Crystal  Symmetry  System  Method  Remark  Result
Mo2 N1  I4<sub>1</sub>/amd  Ta impurity, rich limits set by the pure elements or spontaneous vacancies, ignoring other compounds  PBEsol on r2SCAN geometries  not checked against measurements; the host's order may not be its lowest; the perfect host can distort, which makes this less sure; the whole cell distorts, so it may depend on the cell's size; a lower, rearranged form of the interstitial may be missing; this route is in doubt  equilibrium activation energy of diffusion as an interstitial, from its most stable site (Mo-rich) 8.51 eV; equilibrium activation energy of diffusion as an interstitial, from its most stable site (N-rich) 8.81 eV
Ni1 Si1  Pnma  MnP-type structure, axes b < a < c, in shear on (010) along [100], other stresses relaxed  r²SCAN  -  strain energy (at 16.4% shear strain) 119.5 meV/atom; strain energy (at 17.5% shear strain) 132.3 meV/atom; strain energy (at 18.4% shear strain) 142.3 meV/atom; strain energy (at 19.2% shear strain) 143.9 meV/atom; strain energy (at 21% shear strain) 146.8 meV/atom
monoclinic HfO<sub>2</sub>  P2<sub>1</sub>/c  interstitial W atom, charge -3, spin 1/2, about C1 symmetry, nucleus: Hf with 7 O at 2.06 to 2.35 Å and 1 W at 2.73 Å, 2.73 Å from the atom with the most spin  DD-PBE0 on HSE06 geometries  hardly checked against measurements for such a metal; this charge is never the stable one; the isotropic part lacks core polarization  isotropic ¹⁷⁷Hf hyperfine coupling a 24.3 MHz; axial ¹⁷⁷Hf hyperfine coupling b (A∥ = a + 2b) 2.10 MHz
bare α-Al2O3(0001)  -  ordered monolayer of the phosphonic acid C18H39O3P (R-PO(OH)2 → RPO3H* + H*, R = octadecyl, H* on a surface anion), 5.11 molecules per nm², 1 per cell  optB88-vdW on rev-vdW-DF2 geometries  not checked against measurements; protons moved, so the layer isn't quite the equation's product; includes a rearrangement of the surface  reaction energy per molecule (from the uncoated surface and the gas, negative if favourable) -5.56 eV
CH<sub>4</sub> adsorbed on α-cristobalite SiO<sub>2</sub>(101) with 4.9 F per nm²  -  coverage 0.61 per nm², intact  HSE06-D3//r2SCAN+rVV10  not checked against measurements  adsorption energy (negative if bound) -0.16 eV
NiSi<sub>2</sub>-on-NiSi<sub>2</sub>(111) thermal ALD (Si-terminated starting surface, Ni(CO)<sub>4</sub> pulse then Si<sub>2</sub>H<sub>6</sub> pulse)  -  doses: 10 Pa for 2 s then 100 Pa for 10 s, with 5 s purges  a mean-field microkinetic model on r2SCAN+rVV10//rev-vdW-DF2 (worse than guessing on published processes)  this model missed its lab check; growth from the precursor alone may be false; the model has no sink for the precursor's carbon, so any that stays limits growth; no growth of NiSi2, with solid SiO2 favoured; that may be false, as this functional puts deposition too far uphill  net Ni growth per cycle (100 °C) 0.00 atoms/nm²; net Si growth per cycle (100 °C) 0.00 atoms/nm²
Ru adatom on Ir(100)  -  -  r2SCAN+rVV10  -  energy change on exchange with a surface atom 0.353 eV
interstitial F in amorphous In-Ga oxide (In:Ga = 2:1)  -  charge -1, as a fluoride ion, with F bonded to Ga at 1.98 Å, In at 2.30 Å  r²SCAN  a learned potential made the glass  highest harmonic wavenumber of the defect's atoms, with the host held 405 cm-1; Bader charge of that F -0.81 e
Co(iPr-dad)2 adsorbed on Co/Si-terminated CoSi(100)  -  iPr-dad: 1,4-diisopropyl-1,4-diazabutadiene  RPBE//rev-vdW-DF2  the same calculation in rev-vdW-DF2 missed its lab check; an adsorbed state has a lower form, perhaps behind a barrier  adsorption energy (negative if bound) 0.75 eV; formation energy (against Co(s), CH4(g), NH3(g) and H2(g)) 20.38 eV
rutile-type TiO<sub>2</sub> with 1 Be and 1 W substituted on the Ti sublattice per 8-formula-unit cell  -  lowest arrangement found, stress-free, space group P1, the ideal rutile cell's axes a ≤ b  LDA  not checked against measurements; the rutile cell is partly reconstructed; undoped rutile TiO2 comes out much too soft; includes local shifts around the defects  mean polar displacement of Ti along a 0.052 Å; mean polar displacement of Ti along b 0.005 Å; mean polar displacement of Ti along c 0.078 Å
gas-phase ion-pair formation e⁻ + MoO(NMe2)2 → MoO(NMe2)⁺ + NMe2⁻ + e⁻  -  -  PBE0-D3(BJ)//ωB97X-D3(BJ)  not checked against measurements  thermochemical threshold energy at 0 K 9.85 eV
amorphous InGaZnO4  -  O atom (of a hydroxyl; neighbours Ga at 2.02 Å (which has 5 O), Ga at 2.08 Å (4 O), Zn at 2.10 Å (5 O); H at 0.971 Å; 0.97 Å from the defect) at an O vacancy holding two H (charge +2; as one H on metal and a hydroxyl; the missing O was bonded to 1 In and 2 Ga; nearest metals Ga at 1.9 Å, Ga at 2.1 Å, In at 2.3 Å, Zn at 2.9 Å and Zn at 3.1 Å)  LAK on r2SCAN geometries  such values missed their lab check; a learned potential made the glass; includes a lasting rearrangement of the glass  quadrupole coupling C_Q of ¹⁷O -6.35 MHz; field-gradient asymmetry η 0.28
an adlayer of Cp on Si-terminated TaSi2(10-12)  -  2.04 nm² cell  optB88-vdW//rev-vdW-DF2  not checked against measurements; a forced packing, past saturation  mean formation energy per adsorbate (5.9 per nm², against CH4(g) and H2(g)) 6.26 eV
gas-phase electron–CH<sub>3</sub> collision process yielding the CH<sub>2</sub>⁺ fragment ion, a neutral H atom and 2 free electrons  -  -  B2GP-PLYP-D3(BJ)//ωB97X-D3(BJ)  not checked against measurements  thermochemical threshold energy at 0 K 14.92 eV
the aqueous conversion of [SiO(OH)3]⁻ (tetrahedral, singlet) to [Si(OH)5]⁻ (trigonal bipyramidal, singlet)  -  balanced by liquid water  LC-ωPBE-D3(BJ)/SMD//B3LYP-D4 with no outer waters  not checked against measurements  standard Gibbs energy change at 25 °C 17.8 kJ/mol
Ga<sub>2</sub>O<sub>3</sub> with an amorphous structure  -  O atom (bonded to 2 Ga; 2.76 Å from the defect) at an O vacancy holding two H (charge 0; as two H on metals; the missing O was bonded to 4 Ga; nearest metals Ga at 1.8 Å, Ga at 2.1 Å, Ga at 2.2 Å, Ga at 2.3 Å and Ga at 3.2 Å)  HSE06 on r2SCAN geometries  such values missed their lab check; a learned potential made the glass  quadrupole coupling C_Q of ¹⁷O -6.13 MHz
Si(100)-(2×1), with one OH and one H on each dimer, and every OH on the same side of the row  -  O atom (in a molecule with no bond to the surface; bonded to H and C; donating an H bond to O) of intact adsorbed HCOOH, coverage 0.85 per nm²  HSE06 ΔSCF on r2SCAN+rVV10 geometries  not checked against measurements; at best metastable, as a reacted form is lower; less sure, as electrons probably drifted into a level that the hole pulls down  core-level O 1s binding-energy shift (relative to O bonded to H and C in gaseous HCOOH) -2.38 eV
single H<sub>2</sub> molecule on suspended single-layer h-BN containing a one-ring, six-atom vacancy with 6 singly H-terminated edge atoms  -  in its physisorption well  HSE06-D3(BJ) on r2SCAN+rVV10 geometries  -  theoretical gap between the filled and empty levels at Γ (in a periodic sheet of 72 atoms) 5.69 eV
V-doped 2H-MoS<sub>2</sub> (P63/mmc) with 4.17% of Mo sites substituted (7.7×10²⁰ cm⁻³)  -  bulk layered crystal, periodic array of neutral dopants, at the undoped r2SCAN+rVV10 lattice, no spin-orbit coupling  LAK on r2SCAN+rVV10 geometries  the same calculation in HSE06 missed its lab check  optical effective mass along c (undoped host with as many holes in rigid bands) 1.05 m_e; optical effective mass perpendicular to c (undoped host with as many holes in rigid bands) 0.781 m_e
phosphosilicate glass with one P to eight Si (modelled as Si32P4O74)  -  one CO2 molecule, at one cell's lowest site, centred 2.78 Å from the nearest atom of the undisturbed glass, closest contact C to O 2.82 Å, at rest  r2SCAN+rVV10  the glass is a bond-switching model  harmonic wavenumber of the guest with the glass held still (highest mode) 2410 cm-1; harmonic wavenumber of the guest with the glass held still (2nd highest mode) 1350 cm-1; harmonic wavenumber of the guest with the glass held still (3rd highest mode) 640 cm-1; harmonic wavenumber of the guest with the glass held still (4th highest mode) 640 cm-1; harmonic wavenumber of the guest with the glass held still (5th highest mode) 130 cm-1; harmonic wavenumber of the guest with the glass held still (6th highest mode) 110 cm-1
SiH<sub>3</sub>-covered Rh(211)  -  1.07 nm² cell  rev-vdW-DF2  -  work function (2.8 per nm²) 5.00 eV; mean Bader charge per adsorbate (2.8 per nm²) 0.56 e
amorphous indium gallium zinc oxide with an atomic ratio of In:Ga:Zn = 1:2:1  -  In atom (bonded to 5 O at 2.05 to 2.24 Å), defect-free, quenched sample 2  LAK on r2SCAN geometries  such values missed their lab check, which had only other elements; a learned potential made the glass  quadrupole coupling C_Q of ¹¹⁵In 253 MHz
dissociation of adsorbed CCCC into 2 adsorbed C2 on the Si-terminated tetragonal WSi<sub>2</sub>(112) surface  -  -  optB88-vdW//rev-vdW-DF2  the same calculation in rev-vdW-DF2 missed its lab check; the saddle has no imaginary mode on a rigid slab; the surface itself rearranges  activation barrier from the adsorbed reactant 1.81 eV
amorphous Si3N4 with 4.3 F and 4.3 NH per nm²  -  surface Si atom (bonded to 4 N; 3.0 Å below the surface's top heavy atom; one of 7 alike)  r2SCAN+rVV10  one small patch, and a learned potential made the glass; the surface is metastable, as it has a lower form  shortest bond length Si-N 1.67 Å; longest bond length Si-N 1.74 Å